We ran r²SCAN on TiNi$_{15}$Cu$_{14}$H$_{16}$ (P1) and found that its bulk elastic modulus is 184 GPa. When Mn$_{2}$(TeO$_{3}$)$_{3}$ (P2$_{1}$2$_{1}$2$_{1}$) is calculated with HSE06, the calculated direct band gap is 2.17 eV. When Y$_{2}$Zn$_{2}$S$_{5}$ (P$\bar{4}$m2) is calculated with HSE06, the calculated direct band gap is 1.68 eV. We ran r²SCAN on ScTi$_{4}$N$_{4}$ (I4/m) and found that its density is 4.94 g/cm^3, its energy relative to competing phases is 38 meV/atom, its atomisation energy per atom is 6.48 eV/atom and its density of states at the Fermi level is 0.32 per eV per atom. When MgO (Fm$\bar{3}$m) is calculated with a fit to the RPA's screening (on r2SCAN's bands), the screening wave vector is 1.45 Å⁻¹. When a (010) slab of ordered Ga$_{0.4}$Al$_{0.6}$Sb (Imm2) is calculated with r2SCAN+rVV10, the E$_{surf}$ is 0.67 J/m². We ran RPBE on a (10$\bar{1}$3) slab of Ni$_{2}$Si$_{3}$ (P6$_{3}$/mmc) (slab: large) and found that its DFT-RPBE adsorption energy E$_{ads}$ of H is -0.41 eV, its RPBE-calculated adsorption energy E$_{ads}$ for CO is -0.97 eV and its RPBE adsorption energy of H relative to that of CO is 0.56 eV. We ran r2SCAN+U on HfWO4 (Cmmm) and found that its formation enthalpy is -2.88 eV/atom. When Tl$_{2}$MoO$_{6}$ (C2/c) is calculated with r²SCAN, the magnetic moment is 0.00 μB/atom. We ran r²SCAN on NaSr$_{2}$Ta$_{5}$O$_{10}$ (P2$_{1}$/m) and found that its shear elastic modulus is 81 GPa and its elastic modulus (E) is 210 GPa. When Ta2MnCo3 (P63/mmc) is calculated with r²SCAN, the calculated band gap is 0.00 eV. When tolovkite (IrSbS) (P2$_{1}$3) is calculated with r2SCAN+rVV10, the density is 10.37 g/cm^3, the energy relative to competing phases is -119 meV/atom and the atomisation energy per atom is 5.09 eV/atom. Measurements on it find a density of 10.45 g/cm³ (pyrite type, 298 K, ordered, X-ray density). When ZrInBi (P4/nmm) is calculated with a learned potential, on a structure that the potential relaxed and DFT didn't, the volume after relaxation with a machine-learning interatomic potential instead of DFT is 25.21 Å3/atom, the MLFF formation energy E$_{form}$ of the MLFF-optimised structure without DFT re-optimisation is -0.256 eV/atom and the ML-potential decomposition energy (negative if stable, structure relaxed by the potential and not by DFT) is 123 meV/atom. We ran r²SCAN on NaRh$_{4}$Ga$_{2}$Bi$_{2}$ (P4/mmm) and found that its bulk elastic modulus is 70 GPa. We ran r²SCAN on a (111) slab of PtSi$_{2}$ (Cmce) and found that its E$_{surf}$ is 0.70 J/m². When rutile TaO$_{2}$ is calculated with r²SCAN, the equilibrium crystal shape (ECS) elongation is 1, the flatness of the equilibrium crystal shape is 1.13, the weighted surface energy of the Wulff shape is 1.30 J/m², the E$_{f}$ of a 5 nm nanoparticle is -2.689 eV/atom and the sphericity (Wulff construction) is 0.97. When Cs$_{2}$CuVS$_{4}$ (Fddd) is calculated with HSE06, the calculated band gap is 2.29 eV. We ran r²SCAN on Ta$_{6}$NiOs (Pm$\bar{3}$) and found that its formation enthalpy is -0.22 eV/atom. When Mg$_{2}$GeO$_{4}$ (P4$_{1}$22) is calculated with HSE06, the calculated band gap is 5.66 eV. As measured, Mg2GeO4 (spinel, Fd-3m) has an optical gap of 5.1 eV (film, spectroscopic ellipsometry). We ran r²SCAN on Nb$_{12}$N$_{13}$ (I$\bar{4}$m2) and found that its bulk elastic modulus is 329 GPa. We ran r2SCAN+rVV10 on AgZnInSe$_{3}$ (Cm) and found that its formation enthalpy is -0.59 eV/atom. When La$_{3}$CSb (Pm$\bar{3}$m) is calculated with r2SCAN+rVV10, the bulk elastic modulus is 70 GPa. When a (20$\bar{2}$1) slab of niccolite (NiAs) (spin-unpolarized) is calculated with r²SCAN, the E$_{surf}$ is 0.91 J/m². We ran HSE06 on BeGaPSe (R3m) and found that its calculated band gap is 2.34 eV.